DFT results

[hybrid DFT (HSE06)] LaSc2Cu [P4mm, #99]: density of states within about 0.2 eV of the Fermi energy = 1.252 states/eV per atom, avg. Fermi velocity v_F = 1.891 10⁵ m/s